DFT results

Q: What does WC give for a Bi₃Pd₂Sr₂(100) slab (space group C2/m) (10.6 Å film)?
A: The density of states N(E) averaged over approximately E_F ± 0.2 eV is 0.276 states/eV per atom.